| formula | symmetry | case | theory | M_tot per cell [μB] | highest spin magnetic moment among all atomic sites [μB] |
|---|---|---|---|---|---|
| HfSnO₄ | P4̄2₁m | neutral missing Sn atom (V_Sn), 48 atoms/cell | r²SCAN | 3.937 | 0.490 |